Calculated properties

surface reaction NbI₅* + H* ⟶ NbI₄* + HI* over Si-terminated NbSi₂(101̄2) with 9.8 nm⁻² of preadsorbed H, surface cell area 1.53 nm² by optB88-vdW//rev-vdW-DF2 (remark: the same calculation in rev-vdW-DF2 missed its lab check on clean surfaces' barriers; the surface itself rearranges; the layer rearranges into a higher form than its reference, and a lower one may exist; the barrier may be too high, as the path starts above the reactants' lowest state) => E_a relative to separately adsorbed reactants 1.83 eV